First-principles data

HfZrTiSe6, 2D slab | DFT-PBE | E_form -1.3 eV/atom
Rb2MnF4 (space group I4/mmm, No. 139), (001) plane strained biaxially by -0.75% | DFT (LDA) | total magnetic moment per atom 0.0 μB/atom